Simulation summary

Q: What does r²SCAN+rVV10 give for LuMoO$_{4}$ (space group #15)?
A: The net magnetization is 0.00 μB per atom.

Task: estimate the r²SCANh result for rhombohedral AlLaO$_{3}$.
Answer: net magnetization 0.00 μB per atom

Task: estimate the r²SCAN+rVV10 result for F$_{6}$PdZn (space group #148).
Answer: net magnetization 0.00 μB per atom

Q: What does r²SCAN+rVV10 give for RuSiTi (space group #62)?
A: The net magnetization is 0.00 μB per atom.

Task: estimate the DFT-r2SCAN result for CdCu$_{2}$Se$_{2}$SiTe$_{2}$ (space group #5).
Answer: net magnetization 0.00 μB per atom

Task: estimate the DFT-r2SCAN result for Ca$_{3}$CdO$_{4}$ (space group #65).
Answer: net magnetization 0.00 μB per atom

Q: What does r²SCAN+U give for Cu$_{3}$Fe$_{2}$MgO$_{8}$ (space group #166)?
A: The net magnetization is 0.36 μB per atom.

Q: What does r²SCAN+rVV10 give for BiIn$_{3}$S$_{6}$ (space group #62)?
A: The net magnetization is 0.00 μB per atom.

Q: What does DFT-r2SCAN give for Ca$_{2}$InO$_{6}$Ta (space group #146)?
A: The net magnetization is 0.00 μB per atom.

Task: estimate the DFT-r2SCAN result for Pt$_{2}$Ti (space group #71).
Answer: net magnetization 0.00 μB per atom

Task: estimate the DFT-r2SCAN result for CaO$_{5}$Sr$_{4}$ (space group #87).
Answer: net magnetization 0.00 μB per atom

Task: estimate the DFT-r2SCAN result for Ag$_{4}$InMg (space group #12).
Answer: net magnetization 0.00 μB per atom